Computed values

- rhombohedral Sr9Ni7O21 (R-3c): r2SCAN+U shifted to the HSE06 gap calculated absorption onset relative to the band gap 0.04 eV, direct absorption onset at α = 10 μm⁻¹ 3.11 eV, direct absorption coefficient at 589 nm 0.00 per μm, theoretical maximum power conversion efficiency of a 0.5 μm thick solar cell from direct absorption 8.8 %
- InPuVCl6 (P-31c): r2SCAN+U+rVV10 shifted to the HSE06 gap calculated absorption onset relative to the band gap 0.09 eV, direct absorption onset at α = 10 μm⁻¹ 2.90 eV, direct absorption coefficient at 589 nm 0.00 per μm, theoretical maximum power conversion efficiency of a 0.5 μm thick solar cell from direct absorption 6.8 %
- monoclinic AgMg(SeO3)2 (C2/m): r2SCAN shifted to the HSE06 gap calculated absorption onset relative to the band gap 0.07 eV, direct absorption onset at α = 10 μm⁻¹ 2.18 eV, direct absorption coefficient at 589 nm 0.00 per μm, theoretical maximum power conversion efficiency of a 0.5 μm thick solar cell from direct absorption 17.9 %
- CsLaPo2 (R-3m): r2SCAN+rVV10 shifted to the HSE06 gap calculated absorption onset relative to the band gap 0.59 eV, direct absorption onset at α = 10 μm⁻¹ 2.61 eV, direct absorption coefficient at 589 nm 0.00 per μm, theoretical maximum power conversion efficiency of a 0.5 μm thick solar cell from direct absorption 8.9 %
- monoclinic In2NpBr8 (C2/m): r2SCAN+rVV10 shifted to the HSE06 gap calculated absorption onset relative to the band gap 0.33 eV, direct absorption onset at α = 10 μm⁻¹ 3.88 eV, direct absorption coefficient at 589 nm 0.00 per μm, theoretical maximum power conversion efficiency of a 0.5 μm thick solar cell from direct absorption 9.6 %
- HgBeSe2 (I-42d): r2SCAN shifted to the HSE06 gap calculated absorption onset relative to the band gap 0.11 eV, direct absorption onset at α = 10 μm⁻¹ 2.99 eV, direct absorption coefficient at 589 nm 2.8 per μm, theoretical maximum power conversion efficiency of a 0.5 μm thick solar cell from direct absorption 22.5 %
- trigonal Mg2Ga2Se5 (P-3m1): r2SCAN+rVV10 shifted to the HSE06 gap calculated absorption onset relative to the band gap 0.73 eV, direct absorption onset at α = 10 μm⁻¹ 3.20 eV, direct absorption coefficient at 589 nm 0.97 per μm, theoretical maximum power conversion efficiency of a 0.5 μm thick solar cell from direct absorption 18.4 %
- triclinic NSe2 (P1): r2SCAN+rVV10 shifted to the HSE06 gap calculated absorption onset relative to the band gap 0.06 eV, direct absorption onset at α = 10 μm⁻¹ 2.77 eV, theoretical maximum power conversion efficiency of a 0.5 μm thick solar cell from direct absorption 26.2 %